Simulation summary

Ba40MoCBi15O15 (Cm), (10-1) surface by r2SCAN+rVV10 → specific surface energy 0.5 J/m2